Calculated properties

| formula | symmetry | functional | energy of formation [eV/atom] |
|---|---|---|---|
| BeZnSe2 | R-3m | r2SCAN meta-GGA | -0.41 |